Calculated properties

Task: estimate the r²SCAN result for an In atom (bonded to 5 O; 3.05 Å from the defect) at interstitial H (charge -1; as H on metal; nearest metals In at 1.7 Å, Zn at 2.8 Å, In at 3.1 Å, Ga at 3.2 Å and Ga at 3.2 Å) in amorphous multicomponent oxide with In, Ga and Zn cations in a mole ratio of 3:2:1 (remark: such values missed their lab check, which had only other elements; a learned potential made the glass; usually not the lowest form at this charge; the sign means little, as η is near 1).
Answer: quadrupole coupling C_Q of ¹¹⁵In -251 MHz and field-gradient asymmetry η 0.90

Task: estimate the r²SCAN result for an O atom (bonded to 3 In and 1 Ga; 3.61 Å from the defect) at interstitial H (charge -1; as H on metal; nearest metals Ga at 1.6 Å, In at 1.8 Å, Ga at 3.3 Å, In at 3.3 Å and In at 3.5 Å) in amorphous In-Ga oxide (In:Ga = 1:1) (remark: not checked against measurements; a learned potential made the glass; usually not the lowest form at this charge; includes a lasting rearrangement of the glass; without the cell's charged background, about 0.2 eV higher per unit of positive charge; with the core hole its sign may differ).
Answer: initial-state O 1s binding-energy shift (relative to its element's mean in the defect-free film) -0.17 eV and initial-state O 1s binding-energy shift (relative to the same atom without the defect) 0.00 eV